At the rev-vdW-DF2 level, CHCHCHCHC(a) → CCHCHCHC(a) + H(a) on the Pt(111) facet shows a transition-state C–H bond length for the bond being broken of 1.43 Å, an imaginary frequency of the transition state (magnitude, rigid slab) of 633 cm-1, a net Bader charge of the adsorbate at the transition state of -0.24 e and a zero-point energy correction to the forward activation energy of -0.14 eV.

According to rev-vdW-DF2, the reaction Ni(acac)2* → Ni(CH3C(O)CC(CH3)O)(acac)* + H* on Al/Ni-terminated NiAl(110) precovered with 4.9 C2H5 per nm² (1.64 nm² cell, acac: acetylacetonate) has a transition-state C–H bond length for the bond being broken of 1.59 Å, an imaginary frequency of the transition state (magnitude, rigid slab) of 877 cm-1, a net Bader charge of the adsorbate at the transition state of -1.45 e and a zero-point energy correction to the forward activation energy of -0.17 eV.

According to rev-vdW-DF2, Ti(CH3)Cl3* → Ti(CH2)Cl3* + H* on Al-terminated Al3Ti(110) with 17.1 Al/nm² preadsorbed (1.4 nm² cell) (remark: DFT didn't follow the whole path) has a transition-state C–H bond length for the bond being broken of 1.66 Å, an imaginary frequency of the transition state (magnitude, rigid slab) of 1049 cm-1 and a net Bader charge of the adsorbate at the transition state of -2.33 e.

According to rev-vdW-DF2, the reaction Ru(CH2CHCHCH2)(PhEt)* + O* → Ru(CH2CHCHCH)(PhEt)* + OH* on Ru(0001) precovered with 5.0 O per nm² (1.59 nm² cell, PhEt: ethylbenzene) has a transition-state C–H bond length for the bond being broken of 1.30 Å, a d_TS(H-O), forming bond of 1.35 Å, an imaginary frequency of the transition state (magnitude, rigid slab) of 1246 cm-1, a net Bader charge of the adsorbate at the transition state of -0.73 e and a zero-point energy correction to the forward activation energy of -0.12 eV.

At the rev-vdW-DF2 level, the reaction Ir(MeCp)(cod)* + O* → Ir(cyclo[C(CH2)CHCHCHCH])(cod)* + OH* on Ir(111) precovered with 7.4 O per nm² (1.61 nm² cell, cod: 1,5-cyclooctadiene) (remark: the barrier may be too high, as the path starts above the reactants' lowest state) shows a transition-state C–H bond length for the bond being broken of 1.27 Å, a d_TS(H-O), forming bond of 1.31 Å, an imaginary frequency of the transition state (magnitude, rigid slab) of 995 cm-1, a net Bader charge of the adsorbate at the transition state of 0.11 e and a zero-point energy correction to the forward activation energy of -0.11 eV.

According to rev-vdW-DF2, the reaction CHCCCH* → CHCCC* + H* on Al/Ru-terminated RuAl(110) has a transition-state C–H bond length for the bond being broken of 1.52 Å, an imaginary frequency of the transition state (magnitude, rigid slab) of 877 cm-1, a net Bader charge of the adsorbate at the transition state of -1.55 e and a zero-point energy correction to the forward activation energy of -0.15 eV.

According to rev-vdW-DF2, the reaction CH2CHCH* → CHCHCH* + H* on Al-terminated Ni2Al3(10-11) has a transition-state C–H bond length for the bond being broken of 1.71 Å, an imaginary frequency of the transition state (magnitude, rigid slab) of 902 cm-1, a net Bader charge of the adsorbate at the transition state of -2.34 e and a zero-point energy correction to the forward activation energy of -0.19 eV.

According to rev-vdW-DF2, the reaction Ti(N(CH3)2)2Cl2* → Ti(CH3NCH2)(N(CH3)2)Cl2* + H* on Al-terminated γ-TiAl(110) precovered with 17.5 Al per nm² (1.37 nm² cell) (remark: the barrier may be too high, as the path starts above the reactants' lowest state; the barrier may be too low, as DFT didn't follow the whole path) has a transition-state C–H bond length for the bond being broken of 1.59 Å, an imaginary frequency of the transition state (magnitude, rigid slab) of 905 cm-1, a net Bader charge of the adsorbate at the transition state of -1.91 e and a zero-point energy correction to the forward activation energy of -0.17 eV.

According to rev-vdW-DF2, CH3C(ads) → CH2C(ads) + H(ads) on Al/Cu-terminated θ-CuAl2(101) has a transition-state C–H bond length for the bond being broken of 1.53 Å, an imaginary frequency of the transition state (magnitude, rigid slab) of 1040 cm-1, a net Bader charge of the adsorbate at the transition state of -1.75 e and a zero-point energy correction to the forward activation energy of -0.15 eV.

According to rev-vdW-DF2, the reaction CH4* → CH3* + H* on Ni-terminated δ-Ni2Si(100) (axes b < a < c) precovered with 7.6 CH3 per nm² (1.05 nm² cell) (remark: the layer rearranges into a higher form than its reference, and a lower one may exist; the search may have missed a lower arrangement of the layer) has a transition-state C–H bond length for the bond being broken of 1.71 Å, an imaginary frequency of the transition state (magnitude, rigid slab) of 879 cm-1, a net Bader charge of the adsorbate at the transition state of -0.19 e and a zero-point energy correction to the forward activation energy of -0.12 eV.

According to rev-vdW-DF2, the surface reaction CH3CH(CH3)OH_ads → CH3CH(CH2)OH_ads + H_ads on Mo(110) with 4.5 × 10¹⁴ cm⁻² of preadsorbed N(CH3)2 (1.12 nm² cell) (remark: the layer rearranges into a higher form than its reference, and a lower one may exist) has a transition-state C–H bond length for the bond being broken of 1.46 Å, an imaginary frequency of the transition state (magnitude, rigid slab) of 1100 cm-1, a net Bader charge of the adsorbate at the transition state of -0.38 e and a zero-point energy correction to the forward activation energy of -0.15 eV.

At the rev-vdW-DF2 level, the reaction Rh(acac)(cod)* → Rh(cyclo[CH2CH2CHCHCH2CHCHCH])(acac)* + H* on Rh(211) precovered with 7.9 NH per nm² (1.78 nm² cell, acac: acetylacetonate, cod: 1,5-cyclooctadiene) (remark: the surface itself rearranges) shows a transition-state C–H bond length for the bond being broken of 1.54 Å, an imaginary frequency of the transition state (magnitude, rigid slab) of 811 cm-1, a net Bader charge of the adsorbate at the transition state of -0.07 e and a zero-point energy correction to the forward activation energy of -0.15 eV.

At the rev-vdW-DF2 level, the cyclo[CHCHCHCHCHCHCHCH]* → cyclo[CCHCHCHCHCHCHCH]* + H* step on η2-CuAl(001) (Al/Cu termination, axes b < c < a) (remark: a much lower path may exist) shows a transition-state C–H bond length for the bond being broken of 1.50 Å, an imaginary frequency of the transition state (magnitude, rigid slab) of 1114 cm-1, a net Bader charge of the adsorbate at the transition state of -1.76 e and a zero-point energy correction to the forward activation energy of -0.23 eV.

At the rev-vdW-DF2 level, the reaction Sc(MeCp)3* → Sc(cyclo[C(CH2)CHCHCHCH])(MeCp)2* + H* on Al/Sc-terminated Al3Sc(111) precovered with 6.9 H per nm² (2.03 nm² cell) (remark: the barrier may be too high, as the path starts above the reactants' lowest state; the search may have missed a lower arrangement of the layer) shows a transition-state C–H bond length for the bond being broken of 1.62 Å, an imaginary frequency of the transition state (magnitude, rigid slab) of 977 cm-1, a net Bader charge of the adsorbate at the transition state of -0.79 e and a zero-point energy correction to the forward activation energy of -0.18 eV.

According to rev-vdW-DF2, the reaction MoCp2* → Mo(cyclo[CCHCHCHCH])(Cp)* + H* on Mo/Si-terminated tetragonal MoSi2(110) has a transition-state C–H bond length for the bond being broken of 1.61 Å, an imaginary frequency of the transition state (magnitude, rigid slab) of 623 cm-1, a net Bader charge of the adsorbate at the transition state of -0.52 e and a zero-point energy correction to the forward activation energy of -0.12 eV.

At the rev-vdW-DF2 level, CH3CH2CH2_ads → CH3CHCH2_ads + H_ads on silicon-terminated Mo5Si3(110) shows a transition-state C–H bond length for the bond being broken of 1.56 Å, an imaginary frequency of the transition state (magnitude, rigid slab) of 940 cm-1, a net Bader charge of the adsorbate at the transition state of -0.86 e and a zero-point energy correction to the forward activation energy of -0.13 eV.